bare (10-10)-oriented β-Si3N4 surface, surface N atom (bonded to 4 Si; 1.9 Å below the adsorbate-free surface's top heavy atom) beside intact adsorbed BCl3, surface concentration Γ = 0.76 nm⁻² / HSE06 ΔSCF on r2SCAN+rVV10 geometries (remark: its lab check passed, but had no case like this; at best metastable, as a reacted form is lower; a bond of the surface opens) / core-level N 1s binding energy (from the vacuum level of the adsorbate-free surface, calibrated to one measured line) 404.24 eV / core-level N 1s binding-energy shift (relative to the substrate's own line) 0.65 eV
(OH + H)/Ge(100)-(2×1) (one pair per dimer, all OH on one side of the row), N atom (in C4H13N2Si; bonded to 2 C and Si; accepting an H bond from O) of the adsorbed product of the step O-H* + SiH(NMe2)3 → O-SiH(NMe2)2* + HNMe2, surface concentration Γ = 0.78 nm⁻² / HSE06 ΔSCF on r2SCAN+rVV10 geometries (remark: its lab check passed, but had no case like this; the product may have lower forms) / core-level N 1s binding energy (from the vacuum level of the adsorbate-free surface, calibrated to one measured line) 403.51 eV
hydroxylated (001) face of monoclinic-phase HfO2 bearing 7.6 bridging OH groups per square nanometer, N atom (in C4H13HfN2O; bonded to 2 C and Hf; one of 2 alike) of the adsorbed product of the step O-Hf(NMe2)3* + H2O → O-Hf(NMe2)2(OH)* + HNMe2 (earlier: Hf(NMe2)4 binds at O-H and loses NMe2 as HNMe2), surface concentration Γ = 0.95 nm⁻² / PBEsol ΔSCF on r2SCAN+rVV10 geometries (remark: its lab check passed, but had no case like this; the product may have lower forms) / core-level N 1s binding energy (from the vacuum level of the adsorbate-free surface, calibrated to one measured line) 402.61 eV
hydroxylated monoclinic ZrO2(001), with 7.5 bridging OH per nm², N atom (in C12H29N3Ta; bonded to 2 C and Ta) of the adsorbed product of the step O-H* + Ta(NtBu)(NEt2)3 → O-Ta(NtBu)(NEt2)2* + HNEt2, coverage 0.93 per nm² / HSE06 ΔSCF on r2SCAN+rVV10 geometries (remark: its lab check passed, but had no case like this; the product may have lower forms) / core-level N 1s binding energy (from the vacuum level of the adsorbate-free surface, calibrated to one measured line) 402.43 eV
bare InAs (110) substrate, N atom (in C6H18HfN3; bonded to 2 C and Hf; one of 3 alike) of the adsorbed product of the step Hf(NMe2)4 → Hf(NMe2)3* + NMe2*, surface concentration Γ = 0.64 nm⁻² / PBEsol ΔSCF on r2SCAN+rVV10 geometries (remark: its lab check passed, but had no case like this; the product may have lower forms) / core-level N 1s binding energy (from the vacuum level of the adsorbate-free surface, calibrated to one measured line) 402.97 eV
bare In0.5Ga0.5As(110), N atom (bonded to 2 C, and to Ga of the surface) of intact adsorbed pyridine, coverage 0.69 per nm² / HSE06 ΔSCF on r2SCAN+rVV10 geometries (remark: its lab check passed, but had no case like this; the alloy is an ordered stand-in; less sure, as electrons probably drifted into a level that the hole pulls down) / core-level N 1s binding energy (from the vacuum level of the adsorbate-free surface, calibrated to one measured line) 404.85 eV
a-Ta2O5 with OH coverage of 4.7 nm⁻², N atom (in C7H12NOZr; bonded to 2 C and Zr) of the adsorbed product of the step O-Zr(C5H5)(NMe2)2* + H2O → O-Zr(C5H5)(NMe2)(OH)* + HNMe2 (earlier: ZrCp(NMe2)3 binds at O-H and loses NMe2 as HNMe2), surface concentration Γ = 0.79 nm⁻² / HSE06 ΔSCF on r2SCAN+rVV10 geometries (remark: its lab check passed, but had no case like this; one small patch, and a learned potential made the glass; the surface is metastable, as it has a lower form; the product may have lower forms) / core-level N 1s binding energy (from the vacuum level of the adsorbate-free surface, calibrated to one measured line) 402.64 eV
α-cristobalite SiO2 (101) with a trimethylsiloxy grafting density of 2.4 nm⁻² and a surface OH density of 2.4 nm⁻², N atom (in a molecule with no bond to the surface; bonded to 2 H and N) of intact adsorbed N2H4, surface concentration Γ = 0.61 nm⁻² / r2SCAN ΔSCF on r2SCAN+rVV10 geometries (remark: its lab check passed, but had no case like this; one of several forms of this termination) / core-level N 1s binding energy (from the vacuum level of the adsorbate-free surface, calibrated to one measured line) 404.66 eV
bare rutile SnO2(110), N atom (in C9H17HfN2; bonded to 2 C and Hf; N-C 1.45 to 1.46 Å, N-Hf 2.04 Å) of reacted HfCp(NMe2)3 (split into C9H17HfN2 (on O) and C2H6N (on Sn)), coverage 0.78 per nm² / HSE06 ΔSCF on r2SCAN+rVV10 geometries (remark: its lab check passed, but had no case like this; other products may be lower) / core-level N 1s binding energy (from the vacuum level of the adsorbate-free surface, calibrated to one measured line) 403.90 eV
bare Ta(110), N atom (in C2H6N; bonded to 2 C, and to 2 Ta of the surface) of the adsorbed product of the step Ti(NMe2)4 → Ti(NMe2)3* + NMe2*, coverage 0.81 per nm² / RPBE ΔSCF on r2SCAN+rVV10 geometries (remark: its lab check passed, but had no case like this; the product may have lower forms) / core-level N 1s binding energy (from the Fermi level, calibrated to one measured line) 398.59 eV
bare GaN (10-10) substrate, surface N atom (bonded to 3 Ga, and to B of the adsorbate; level with the adsorbate-free surface's top heavy atom) beside reacted B2H6 (rearranged), surface concentration Γ = 1.01 nm⁻² / r2SCAN ΔSCF on r2SCAN+rVV10 geometries (remark: its lab check passed, but had no case like this; other products may be lower) / core-level N 1s binding energy (from the vacuum level of the adsorbate-free surface, calibrated to one measured line) 402.08 eV / core-level N 1s binding-energy shift (relative to the substrate's own line) 0.29 eV / initial-state part of the N 1s shift (relative to the substrate's own line) -0.19 eV / final-state (screening) part of the N 1s shift (relative to the substrate's own line) 0.48 eV
clean Pt(111) surface, N atom (in NH2; bonded to 2 H, and to 2 Pt of the surface) of the adsorbed product of the step NH3 → NH2* + H* (NH3 dissociates at a bond to H), surface concentration Γ = 0.94 nm⁻² / PBEsol ΔSCF on r2SCAN+rVV10 geometries (remark: the program warned about the relaxation's electronic state; the product may have lower forms) / core-level N 1s binding energy (from the Fermi level, calibrated to one measured line) 398.46 eV
bare GaAs(110), N atom (bonded to 2 C and Hf; one of 2 alike) of intact adsorbed HfCp(NMe2)3, coverage 0.74 per nm² / r2SCAN ΔSCF on r2SCAN+rVV10 geometries (remark: its lab check passed, but had no case like this) / core-level N 1s binding energy (from the vacuum level of the adsorbate-free surface, calibrated to one measured line) 403.15 eV
a-Al2O3 with OH coverage of 7.2 nm⁻², N atom (in C12H33N4Zr; bonded to 2 C and Zr; one of 3 alike) of reacted Zr(NEtMe)4 (turned into C12H33N4Zr (with H from the slab, on O)), surface concentration Γ = 0.45 nm⁻² / PBEsol ΔSCF on r2SCAN+rVV10 geometries (remark: its lab check passed, but had no case like this; one small patch, and a learned potential made the glass; the surface is metastable, as it has a lower form; other products may be lower) / core-level N 1s binding energy (from the vacuum level of the adsorbate-free surface, calibrated to one measured line) 402.99 eV
clean Co(0001) surface, N atom (in C2H5N; bonded to 2 C, and to 2 Co of the surface) of the adsorbed product of the step NMe2* → MeN=CH2* + H* (earlier: NMe2 is adsorbed alone), surface concentration Γ = 1.19 nm⁻² / r2SCAN ΔSCF on r2SCAN+rVV10 geometries (remark: its lab check passed, but had no case like this; the product may have lower forms) / core-level N 1s binding energy (from the Fermi level, calibrated to one measured line) 398.21 eV
bare Cu(111), N atom (bonded to C and W) of intact adsorbed W(NtBu)2(NMe2)2, coverage 0.67 per nm² / PBEsol ΔSCF on r2SCAN+rVV10 geometries (remark: its lab check passed, but had no case like this; a charge-transfer final state, so the main line may lie higher) / core-level N 1s binding energy (from the Fermi level, calibrated to one measured line) 397.51 eV
distorted, bare (100) slab of cubic TaN, surface N atom (bonded to 5 Ta, and to Mg of the adsorbate; 0.5 Å below the adsorbate-free surface's top heavy atom) beside intact adsorbed MgCp2, surface concentration Γ = 0.65 nm⁻² / RPBE ΔSCF on r2SCAN+rVV10 geometries (remark: its lab check passed, but had no case like this; the thin slab distorts; the surface is metastable, as it has a lower form; partly dissociated, with a bond stretched by over 18%; the slab is probably too thin, so it may be 0.4 eV off) / core-level N 1s binding energy (from the Fermi level, calibrated to one measured line) 397.58 eV / core-level N 1s binding-energy shift (relative to the substrate's own line) -0.87 eV
bare TiN (100) substrate, surface N atom (bonded to 5 Ti, and to Al of the adsorbate; level with the adsorbate-free surface's top heavy atom) beside the adsorbed product of the step AlMe3 → AlMe2* + Me*, surface concentration Γ = 0.86 nm⁻² / r2SCAN ΔSCF on r2SCAN+rVV10 geometries (remark: its lab check passed, but had no case like this; the program warned about the relaxation's electronic state; the product may have lower forms) / core-level N 1s binding energy (from the Fermi level, calibrated to one measured line) 397.16 eV / core-level N 1s binding-energy shift (relative to the substrate's own line) -0.05 eV / initial-state part of the N 1s shift (relative to the substrate's own line) -0.12 eV / final-state (screening) part of the N 1s shift (relative to the substrate's own line) 0.07 eV
clean NiSi(010) slab (Miller indices referred to the Pnma cell with b shortest), N atom (in C2H6N; bonded to 2 C, and to Si and Ni of the surface) of reacted Ta(NMe2)5 (split into C8H24N4Ta (on Ni and Si) and C2H6N (on Ni and Si)), surface concentration Γ = 0.44 nm⁻² / PBEsol ΔSCF on r2SCAN+rVV10 geometries (remark: its lab check passed, but had no case like this; the thin slab distorts; the surface is metastable, as it has a lower form; other products may be lower) / core-level N 1s binding energy (from the Fermi level, calibrated to one measured line) 399.08 eV
a-HfO2/a-SiO2 between TiN(001) electrodes with 1.7 extra O atoms per nm², N atom (bonded to 6 Ti at 2.07 to 2.12 Å; 3.0 Å from the defect's centre; 2.1 Å into the electrode from the electrode's outer plane against the amorphous HfO2) at an N vacancy (4.2 Å into the electrode from the electrode's outer plane against the amorphous HfO2) in a stack / PBEsol ΔSCF on r2SCAN geometries (remark: atoms' shifts narrowly missed their lab check; one small model of the interface; the stack has a lower, rebuilt form) / core-level N 1s binding energy (from the Fermi level, calibrated to one measured line) 397.55 eV / core-level N 1s binding-energy shift (relative to the mean line inside the electrode without the defect) 0.15 eV / initial-state part of the N 1s shift (relative to the mean line inside the electrode without the defect) 0.08 eV / final-state (screening) part of the N 1s shift (relative to the mean line inside the electrode without the defect) 0.07 eV
a-InGaZnO4 with OH coverage of 6.9 nm⁻², N atom (in C8H19N2Ta; bonded to 2 C and Ta) of the adsorbed product of the step O-H* + O-Ta(NtBu)(NEt2)2* → (O)2Ta(NtBu)(NEt2)* + HNEt2 (earlier: Ta(NtBu)(NEt2)3 binds at O-H and loses NEt2 as HNEt2), surface concentration Γ = 0.86 nm⁻² / r2SCAN ΔSCF on r2SCAN+rVV10 geometries (remark: its lab check passed, but had no case like this; one small patch, and a learned potential made the glass; the surface is metastable, as it has a lower form; the product may have lower forms) / core-level N 1s binding energy (from the vacuum level of the adsorbate-free surface, calibrated to one measured line) 402.07 eV
Ru(0001) surface with a monolayer of hydrogen adsorbed at fcc hollow sites, N atom (bonded to H, C and Si; one of 2 alike) of intact adsorbed SiH2(NHtBu)2, surface concentration Γ = 0.63 nm⁻² / RPBE ΔSCF on r2SCAN+rVV10 geometries (remark: its lab check passed, but had no case like this; at best metastable, as a reacted form is lower) / core-level N 1s binding energy (from the Fermi level, calibrated to one measured line) 397.83 eV
Ir(111)-(2×2) with 0.25 ML of O in fcc sites, N atom (bonded to 2 C and Si, and to Ir of the surface) of intact adsorbed SiH3(NMe2), surface concentration Γ = 0.98 nm⁻² / RPBE ΔSCF on r2SCAN+rVV10 geometries (remark: its lab check passed, but had no case like this; at best metastable, as a reacted form is lower) / core-level N 1s binding energy (from the Fermi level, calibrated to one measured line) 399.17 eV
(NH2 + H)/Si(100)-(2×1) (one pair per dimer, all NH2 on one side of the row), N atom (bonded to 2 C and Zr; accepting an H bond from N; one of 4 alike) of intact adsorbed Zr(NMe2)4, surface concentration Γ = 0.85 nm⁻² / r2SCAN ΔSCF on r2SCAN+rVV10 geometries (remark: its lab check passed, but had no case like this) / core-level N 1s binding energy (from the vacuum level of the adsorbate-free surface, calibrated to one measured line) 401.56 eV